DFT results

formula	space group	system	functional	remark	formation energy E<sub>f</sub> [eV]
GeSb<sub>2</sub>Se<sub>2</sub>Te<sub>2</sub>	No. 160	neutral H in an interstitial position, 28 atoms per supercell, pure elements as reference	PET-OMat-S (machine-learned potential)	doubtful: it includes the strain energy of another functional's geometry	0.37